Calculated properties

formula, symmetry, system, theory, result
triclinic BiF12MgSb, P1, +1.5% (001) biaxial strain, r2SCAN+rVV10, strain energy 1.123 meV atom⁻¹; average in-plane stress (tensile positive) 0.894 GPa
tetragonal Br5ClCs2Li4, I-42m, [100]–[001] shear strain: +1.2%, DFT-r2SCAN, strain energy 0.172 meV atom⁻¹; stress in shear 0.158 GPa
hexagonal GaInO7Zn4, P6_3/mmc, "ε_[1-100] = +2%, uniaxial", PET-OMat-S (machine-learned potential), strain energy 2.100 meV atom⁻¹; longitudinal stress in uniaxial tension (+) or compression (−) 2.755 GPa
NiPtCu8, P4/m, +1.6% biaxial strain in the (001) plane, PET-MAD-S 1.6 (machine-learned potential), strain energy 2.735 meV atom⁻¹; average in-plane stress (tensile positive) 2.181 GPa